compound	symmetry	case	theory	remark	result
Cd3Se2Te	P2_1, No. 4	Sb dopant on a Se site (site 1 of 2), site fraction 1/8	LAK	doubtful: it includes the strain energy of another functional's geometry	substitutional energy 2.40 eV
NbMoCN	P6_3mc, No. 186	(11-20) slab, d_slab = 4.4 Å	GGA-PBE	-	WF 3.85 eV
lead difluoride (PbF2)	-	(001) film, approximately 8 Å thick, with Sn on the outermost Pb sites	DFT-LDA	-	calculated energy gap 3.71 eV
InAu2Bi	P-6m2, No. 187	Cd dopant on an In site, site fraction 1/8	RPBE	doubtful: it includes the strain energy of another functional's geometry	substitutional energy 0.03 eV